gallium (space group Cmce, orthorhombic) by DFT-LDA => lowest Γ-point phonon frequency excluding acoustic modes (imaginary reported as negative) 72.12 cm-1
Au3Si (space group Fm-3m, cubic) by r2SCAN meta-GGA => lowest Γ-point phonon frequency excluding acoustic modes (imaginary reported as negative) -89.03 cm-1
CuAu-type copper indium diselenide by vdW-DF2 => lowest Γ-point phonon frequency excluding acoustic modes (imaginary reported as negative) 48.30 cm-1
Sn2SSe (space group R-3m, rhombohedral) by DFT (PBEsol) => lowest Γ-point phonon frequency excluding acoustic modes (imaginary reported as negative) 36.52 cm-1